Computed values

compound	space group	case	method	remark	result
2×1 reconstruction of the clean Ge(001) surface	-	reaction GeH4(g) → GeH3* + H* (dissociative adsorption) at neighbouring atoms of two dimers in one row (bare Ge and bare Ge), cell cross-section 2.56 nm² parallel to the surface	transition-state theory on rev-vdW-DF2//r²SCAN+rVV10	r2SCAN+rVV10 missed its lab check on barriers	log10 r (r in s⁻¹ per free site), from the gas phase at 1 Torr and 300 °C 0.0; log10 r (r in s⁻¹ per free site), from the gas phase at 1 Torr and 400 °C 0.5; log10 r (r in s⁻¹ per free site), from the gas phase at 1 Torr and 500 °C 0.8; base-10 logarithm of the rate constant (s⁻¹) at 300 °C, with the adsorbed state as the initial state 7.3; base-10 logarithm of the rate constant (s⁻¹) at 400 °C, with the adsorbed state as the initial state 8.0; base-10 logarithm of the rate constant (s⁻¹) at 500 °C, with the adsorbed state as the initial state 8.5
breakup of free Mo(C4H6)(CO)⁺ into the CO⁺ fragment ion and its neutral partner Mo(C4H6)	-	ligand: butadiene	ωB97M-V//ωB97X-D3(BJ)	not checked against measurements; a ground state's spin is unsure	dissociation energy (T = 0 K) 9.62 eV
gas-phase ion-pair formation e⁻ + Ru(allyl)Br(CO)3 → Ru(allyl)(CO)3⁺ + Br⁻ + e⁻	-	-	PBE0-D3(BJ)//ωB97X-D3(BJ)	not checked against measurements	thermodynamic energy threshold E_thr at 0 K 6.49 eV
freestanding HfO2 membrane with (001) faces and 2 cation layers, derived from the monoclinic P21/c polymorph	-	uncovered surfaces	r²SCAN+rVV10	not checked against measurements; it may have no barrier to the lower form; only metastable	surface energy (mean of both faces) 2.24 J/m^2; ΔE vs. bulk monoclinic (P21/c) 1846.7 meV per cation; relative energy (vs. this slab's lowest-energy structure found) 406 meV per cation; magnitude of the vacuum-level offset between the two faces 0.03 eV
hydroxylated m-ZrO2(-111) with 4.5 bridging OH/nm²	-	reaction O-[C3H9Si]* + Ru(EtCp)2 → O-Ru(EtCp)* + [C3H9Si]EtCp (Ru(EtCp)2 = bis(ethylcyclopentadienyl)ruthenium) at a full inhibitor layer of (dimethylamino)trimethylsilane (bound by SiMe3(NMe2) + H* → SiC3H9* + C2H7N; 3.0 per nm²), less one molecule per cell,, cell footprint 1.33 nm²	optB88-vdW//r²SCAN+rVV10	not checked against measurements; from a constrained structure, not a true saddle	transition-state energy relative to the separated reactants 3.84 eV; E_TS − E_IS, with the adsorbed state as initial state (IS) 5.04 eV
C + Cu system (two neutral atoms in free space)	-	stationary Cu atom bombarded by C at the stated lab energy, classical treatment, repulsive wall only, lowest state found	scalar-relativistic r²SCAN	not checked against measurements	−(1/N)(dE/dx)_n at E = 119 eV 59.3 eV Å²; −(1/N)(dE/dx)_n at E = 357 eV 103 eV Å²; −(1/N)(dE/dx)_n at E = 1189 eV 165 eV Å²; −(1/N)(dE/dx)_n at E = 3567 eV 204 eV Å²
otherwise clean Si0.5Ge0.5(001)-(2×1) coherently strained to Si (−2.0% strain)	-	reaction Ge2H5* → GeH2* + GeH3* (decomposition of an adsorbed fragment; the group's GeH3 moves to a surface Si atom that is two bonds from its site, and its Ge atom bonds to a surface Si atom that is bonded to its site) at the two atoms of one dimer (Si-Ge2H5 and Si-H), cell cross-section 2.36 nm² parallel to the surface	RPBE//r²SCAN+rVV10	r2SCAN+rVV10 missed its lab check on barriers; one random arrangement of the alloy; the saddle covers only part of the step	activation energy 2.09 eV
TiO2 in the amorphous state	-	reaction Ti-O + NH3 → Ti-NH2 + H-O of one molecule with one Ti-O bond, transition state of the reaction at one 1.78 Å bond chosen for a low-energy saddle point, where the Ti under attack has 5 O neighbours and the leaving O has 2 Ti, its other bond lying at 131° to this one	r²SCAN+rVV10	a learned potential made the glass; other bonds change too; the attacked bond doesn't fully break	net Bader charge of the titanium atom under attack 2.31 e; net atomic charge of the leaving O from Bader analysis -1.18 e; Bader charge on the N atom of the molecule -1.41 e; Bader charge on the transferred H atom 0.57 e
amorphous In-Zn oxide (In:Zn = 1:1)	-	In atom (bonded to 6 O at 2.05 to 2.41 Å), defect-free, quenched sample 1	LAK on r²SCAN geometries	such values missed their lab check, which had only other elements; a learned potential made the glass	indium-115 quadrupolar coupling C_Q 317 MHz
H/Si(111) at a coverage of one H on every top-layer Si atom	-	etch step (*Si)SiHCl2 + HF(g) → *SiH + SiHCl2F(g) (HF breaking the last Si-Si back bond), computational cell spanning 1.15 nm² in the surface plane	HSE06-D3(BJ)//r²SCAN+rVV10	r2SCAN+rVV10 missed its lab check on barriers	E(TS) − E(adsorbed reactants) 1.66 eV; transition-state energy relative to the separated reactants 1.47 eV; backward activation energy E_a,b (adsorbed products as reference) 2.53 eV
a-InGaZnO4 at a low density of 5.24 g/cm³	-	Zn atom (bonded to 4 O; 2.98 Å from the defect) at an O vacancy holding one H (charge +1; as H on metal; the missing O was bonded to 1 Ga and 2 Zn; nearest metals Ga at 1.9 Å, Zn at 2.1 Å, Zn at 2.2 Å, Zn at 3.0 Å and Ga at 3.0 Å)	LAK on r²SCAN geometries	such values missed their lab check; a learned potential made the glass; includes a lasting rearrangement of the glass	nuclear quadrupole coupling constant C_Q of ⁶⁷Zn -14.2 MHz
isolated slab of 6 cation layers cut parallel to the (100) plane of β-Ga2O3 (space group C2/m)	-	indexed on a 12.2 × 3.0 × 5.8 Å cell, 2×1 cell, with 2 × (O replaced by NH) on each face per 35 Å² cell	LDA on r²SCAN+rVV10 geometries	not checked against measurements	surface energy (mean of both faces, relative to the crystal and free NH3 and H2O at 0 K) 1.02 J/m^2; energy relative to the bulk β (C2/m) phase and free NH3 and H2O at 0 K 187.4 meV per cation; total-energy change per substitution of NH for O on the bare film, with uptake of NH3 and release of H2O (negative when energetically favoured) 0.270 eV
tausonite (SrTiO3)	-	Cu substituting for Ti (Cu_Ti)	r²SCAN with HSE06 band edges	this method missed its lab check on levels	0–0 transition energy for hole capture starting from charge state -2 1.81 eV; Franck–Condon relaxation energy on hole trapping by the -2 charge state 0.71 eV; ⟨ħω⟩ (h⁺ capture, initial q = -2) 71 meV; lower bound on the HR factor for hole capture at charge -2 10.0; classical barrier for nonradiative hole capture in charge state -2 0.43 eV; free-to-bound emission linewidth at 300 K (hole capture in charge state -2) 0.56 eV
single Ag adatom on 4H-SiC(0001), with one H on each top Si atom	-	not reacted with the substrate	rev-vdW-DF2	the same calculation in r2SCAN+rVV10 missed its lab check	binding energy relative to the free atom (positive = bound) 0.25 eV
gaseous SnH3(NCO)	-	name: trihydrido(isocyanato)tin	ωB97M-V//ωB97X-D3(BJ)	-	Sn 5p character of the added electron's orbital in the geometry-optimised anion 49 %; Sn 5s character of the added electron's orbital in the geometry-optimised anion 18 %; H 1s character of the added electron's orbital in the geometry-optimised anion 15 %; N 2p character of the added electron's orbital in the geometry-optimised anion 7 %; rms radius of the added electron's orbital at the anion equilibrium geometry 2.1 Å
gas-phase dissociative ionization e⁻ + Ni(dmap)2 → Ni(dmap) + dmap⁺ (rearranged) + 2 e⁻	-	dmap: 1-dimethylamino-2-propoxo	ωB97M-V//ωB97X-D3(BJ)	not checked against measurements	thermodynamic energy threshold E_thr at 0 K 9.28 eV
a-SiC:H with 42 at.% H (modeled as Si40C44H60)	-	one Ar atom, in the limiting constriction of one cell, whose centre lies 1.51 Å from the nearest atom of the undistorted network, shortest contact 2.16 Å for Ar···H	transition-state theory on r²SCAN+rVV10	not checked against measurements; the glass is a bond-switching model; uncertain by an order of magnitude or more; a real film may be far more permeable	log₁₀[P/(mol m⁻¹ s⁻¹ Pa⁻¹)] (that cell, dilute gas, 25 °C) -34.7; log₁₀[P/(mol m⁻¹ s⁻¹ Pa⁻¹)] (that cell, dilute gas, 200 °C) -27.1; log₁₀[P/(mol m⁻¹ s⁻¹ Pa⁻¹)] (that cell, dilute gas, 400 °C) -23.2
the gas-phase dissociative electron attachment e⁻ + SiMe3(iBu) → SiMe3⁻ + iBu	-	-	r²SCAN-D4//ωB97X-D3(BJ)	not checked against measurements	thermodynamic energy threshold E_thr at 0 K 2.75 eV
Ni(CH2CHCH2)2/Si3H8 thermal ALD of NiSi (Ni(CH2CHCH2)2 dosed first) on Ni/Si-terminated NiSi(111)	-	doses: 10 Pa for 2 s then 100 Pa for 10 s, with 5 s purges	a mean-field microkinetic model on RPBE//rev-vdW-DF2 (worse than guessing on published processes)	this model missed its lab check; growth from the precursor alone may be false; the model has no sink for the precursor's carbon, so any that stays limits growth; unlimited, CVD-like growth from an endless supply of gas, off the film's composition, with solid C favoured; the precursor alone deposits more if its residues can form a compound	net growth per cycle (GPC) of Ni at 400 °C 1.7 atoms/nm²; net growth per cycle (GPC) of Si at 400 °C 3.1 atoms/nm²
a 5-atom Co cluster on α-cristobalite SiO2(101) with 4.9 Si-CH3 per nm²	-	lowest form found, unreacted with the surface	r²SCAN+rVV10	this method missed its lab check; rests on an intact structure that is metastable against reacting with the surface; the reference is hcp Co, though this method puts fcc lower	formation energy per atom with respect to bulk metal 2.58 eV
Cu	Fm-3m	substitutional Si dopant (Si_Cu)	RPBE + defect scattering theory	-	residual resistivity per atomic percent in the dilute limit 3.47 μΩ cm per at.%
reaction Mo((CH3)3CN)(NH3)* → Mo((CH3)3CN)* + NH3* on Mo/N-terminated β-Mo2N(001)	-	-	rev-vdW-DF2	this method puts whole depositions too far uphill; the program warned about an electronic state	ΔE of reaction with adsorbates at infinite separation -0.07 eV
bare AlN (10-10) substrate	-	C atom (bonded to H and 2 C, and to Al of the surface; one of 2 alike) of intact adsorbed RuCp2, coverage 1.08 × 10¹⁴ cm⁻²	PBEsol ΔSCF on r²SCAN+rVV10 geometries	not checked against measurements; partly dissociated, with a bond stretched by over 18%	core-level C 1s binding-energy shift (relative to C bonded to H, 2 C and Ru in gaseous RuCp2) -0.69 eV
amorphous Al2O3 with 7.2 OH per nm²	-	trimethylaluminium adsorbed, 1.11 nm² cell	transition-state theory on rev-vdW-DF2//r²SCAN+rVV10	not checked against measurements; includes a surface proton's move; one patch of a glass that a learned potential made; the slab has a lower form	molecular desorption activation energy from the local Arrhenius slope at 250 °C 1.47 eV; log10 of the rate constant for non-dissociative desorption in s⁻¹ at 150 °C 1.2; log10 of the rate constant for non-dissociative desorption in s⁻¹ at 250 °C 4.5; log10 of the rate constant for non-dissociative desorption in s⁻¹ at 350 °C 6.8; log10 of the rate constant for non-dissociative desorption in s⁻¹ at 450 °C 8.4
reaction Ta((CH3)3CN)(N(CH3)2)3(g) + 3 AlH3(N(CH3)3)(g) → Al3Ta(s) + (CH3)3CNH2(g) + 3 N(CH3)3(g) + 3 CH3NCH2(g) + 5 H2(g)	-	-	r²SCAN+rVV10//rev-vdW-DF2	this method missed its lab check, putting depositions too far uphill	ΔE_rxn (electronic) 3.16 eV; free energy change of the reaction at 200 °C, 1 bar of each gas -2.35 eV; free energy change of the reaction at 300 °C, 1 bar of each gas -3.39 eV; free energy change of the reaction at 400 °C, 1 bar of each gas -4.43 eV
gas-phase ligand exchange Ru(C2H5)Cp(CO)2 + SiH2Cl2 → RuHCp(CO)2 + SiHCl2CH2CH3	-	-	PBE0-D3(BJ)//ωB97X-D3(BJ)	not checked against measurements; part of the path wasn't followed, so the barrier may be higher	enthalpic barrier at 298 K from infinitely separated reactants along the singlet reaction path 160.2 kJ mol⁻¹
gas-phase reaction SiH(CH3)3 → SiH(CH3)2 + CH3	-	-	PBE0-D3(BJ)	not checked against measurements	ΔH_rxn at 298 K 368.9 kJ mol⁻¹; ΔS_reaction (T = 298 K, P = 1 bar) 171 J/(mol K)
the Rh vacancy on Al/Rh-terminated CsCl-type RhAl(211)	-	ideal cut	r²SCAN + transition-state theory with r²SCAN vibrations	this method missed its lab check on pure metals' adatoms; uses lower magnetic states in which it wasn't relaxed; this ideal face wouldn't be stable in equilibrium	log10 of the defect diffusivity along [01-1] in cm²/s at 300 °C -23.3
rutile TiO2 supercell (8 formula units) with 3 Ga and 3 Ta substituting for Ti atoms	-	one special quasirandom structure, stress-free, Imm2 symmetry, parent rutile axes with a ≤ b	LDA	not checked against measurements; undoped rutile TiO2 comes out much too soft; includes local shifts around the defects	average polar shift of Ti in the a direction 0.000 Å; average b-axis polar displacement of titanium atoms 0.000 Å; average polar displacement of Ti along c 0.114 Å; ionic dipole moment per unit volume from formal charges 4.2 μC/cm2
reaction Ru(acac)2(CO)2* → Ru(acac)(CO)2* + acac* on Ru(0001) precovered with 5.7 NH per nm²	-	1.59 nm² cell, acac: acetylacetonate	optB88-vdW//rev-vdW-DF2	the same calculation in rev-vdW-DF2 missed its lab check on clean surfaces' barriers; any barrier to entering the layer is left out; DFT didn't follow the whole path	saddle-point energy with respect to the gaseous reactant -1.48 eV
Cu2O	Pn-3m	Cl–vacancy complex (Cl_O–v_O), charge -1, atom: O with 4 Cu at 1.82 to 1.90 Å, 4.2 Å from the defect	HSE06 ΔSCF on r²SCAN geometries	such values missed their lab check	E_B(O 1s) − E_B(O 1s, perfect crystal) -1.16 eV
clean TiN(100) slab versus an a-Si3N4 slab with mixed termination (4.3 NH2 + 4.3 NH per nm²)	-	initial uptake of tricarbonyl(2,3-dimethylbutadiene)ruthenium after the inhibitor ethanol (100 Pa; a layer with a one-molecule gap in each cell wherever it stays), at 10 Pa precursor	transition-state theory on r²SCAN+rVV10 (no better than guessing on published processes)	this method missed its lab check on sticking probabilities; first steps on ideal surfaces, not a film's selectivity; one patch of a glass that a learned potential made; the limits are for a further step that takes 1 s or no time; the slab has a lower form; this approach missed its lab check on selectivity; uptake on Si3N4 is rough; uptake on TiN(100) may be too low	lower bound of log10 of the TiN(100)-to-Si3N4 uptake-rate ratio at 150 °C -7.1; lower bound of log10 of the TiN(100)-to-Si3N4 uptake-rate ratio at 250 °C -8.8; lower bound of log10 of the TiN(100)-to-Si3N4 uptake-rate ratio at 350 °C -10.0; upper limit of log10 of the uptake rate on TiN(100) over that on Si3N4 at 150 °C -3.9; upper limit of log10 of the uptake rate on TiN(100) over that on Si3N4 at 250 °C -3.6; upper limit of log10 of the uptake rate on TiN(100) over that on Si3N4 at 350 °C -3.4